Simulation summary

According to PBE0-D3(BJ)//ωB97X-D3(BJ), the gas-phase dissociative ionization e⁻ + TaCl5(SMe2) → TaCl4(SMe2) + Cl⁺ + 2 e⁻ (remark: not checked against measurements) has a thermodynamic threshold energy at 0 K of 16.58 eV. According to ωB97M-V//ωB97X-D3(BJ), the gas-phase dissociative ionization e⁻ + AlCl2(OMe) → AlCl(OMe)⁺ + Cl + 2 e⁻ (remark: not checked against measurements) has a thermodynamic threshold energy at 0 K of 12.32 eV. According to B2GP-PLYP-D3(BJ)//ωB97X-D3(BJ), the gas-phase dissociative ionization e⁻ + 1,3-C4H6 → CH2CHCCH2 + H⁺ + 2 e⁻ (parent molecule: 1,3-butadiene) (remark: this method's mean absolute error is over its lab check's limit) has a thermodynamic threshold energy at 0 K of 17.80 eV. According to PBE0-D3(BJ)//ωB97X-D3(BJ), the gas-phase dissociative ionization e⁻ + MoCpMe(CO) → MoCp(CO) + CH3⁺ + 2 e⁻ (remark: not checked against measurements; a ground state's spin is unsure) has a thermodynamic threshold energy at 0 K of 12.38 eV. According to ωB97M-V//ωB97X-D3(BJ), the gas-phase dissociative electron attachment e⁻ + ZrPhCl3 → ZrCl3 + Ph⁻ (remark: not checked against measurements) has a thermodynamic threshold energy at 0 K of 2.29 eV. At the ωB97M-V//ωB97X-D3(BJ) level, the gas-phase dissociative ionization e⁻ + B(CH2SiMe3)Cl2 → B(CH2SiMe3)Cl + Cl⁺ + 2 e⁻ (remark: not checked against measurements) shows a thermodynamic threshold energy at 0 K of 18.30 eV. According to ωB97M-V//ωB97X-D3(BJ), the gas-phase dissociative electron attachment e⁻ + PH2(NEtMe) → PH2⁻ + NEtMe (remark: not checked against measurements) has a thermodynamic threshold energy at 0 K of 1.57 eV. According to r2SCAN-D4//ωB97X-D3(BJ), the NCl + H⁻ channel of DEA to gaseous NHCl (remark: not checked against measurements) has a thermodynamic threshold energy at 0 K of 2.50 eV. At the r2SCAN-D4//ωB97X-D3(BJ) level, the CuF + F⁻ channel of DEA to gaseous CuF2 (remark: not checked against measurements) shows a thermodynamic threshold energy at 0 K of 0.74 eV. According to r2SCAN-D4//ωB97X-D3(BJ), H atom elimination from CO(OH)2 upon gas-phase electron capture to leave the HOCO2⁻ anion (parent molecule: carbonic acid) (remark: not checked against measurements) has a thermodynamic threshold energy at 0 K of 0.98 eV. At the ωB97M-V//ωB97X-D3(BJ) level, the reaction TaCl4(O2CH)(g) + e⁻ → TaCl3(O2CH)⁺(g) + Cl(g) + 2e⁻ (remark: not checked against measurements) shows a thermodynamic threshold energy at 0 K of 10.88 eV. At the r2SCAN-D4//ωB97X-D3(BJ) level, the gas-phase electron-impact dissociative ionization SiF2ClI + e⁻ → F⁺ + SiFClI + 2e⁻ (remark: not checked against measurements) shows a thermodynamic threshold energy at 0 K of 23.95 eV.